Calculated properties

| compound | symmetry | functional | result |
|---|---|---|---|
| Cr3N | No. 20 | r²SCAN | PDOS(E_F) of chromium 3d orbitals per eV per atom of Cr 0.45; PDOS(E_F) of nitrogen 2p orbitals per eV per atom of N 0.046 |
| CaHf2Pd3 | No. 123 | r²SCAN | PDOS(E_F) of calcium 3d orbitals per eV per atom of Ca 0.50; PDOS(E_F) of hafnium 5d orbitals per eV per atom of Hf 0.88; PDOS(E_F) of palladium 4d orbitals per eV per atom of Pd 0.18 |